First-principles data

| Compound | Space group | System | Method | Remark | net magnetic moment μ [μ_B/atom] |
|---|---|---|---|---|---|
| NiRu | Pm-3m | lattice parameters set to NiFe values | WC | - | 0.00 |
| Fe5Co2Pt | I-4m2 | - | MN15-L | doubtful: the cells may differ in a second way, such as a distortion that only some of them made, so their differences needn't come from the stated change | 2.33 |